First-principles data

Task: estimate the DFT-HSE06 result for Ca on Ga's site next to In on Ga's site in wurtzite GaN in P63mc (charge +1, spin 1, about Cs symmetry).
Answer: spin population summed over all Ca atoms 0.09 electrons, spin population summed over all Ga atoms -0.05 electrons, spin population summed over all In atoms 0.00 electrons and spin population summed over all N atoms 1.96 electrons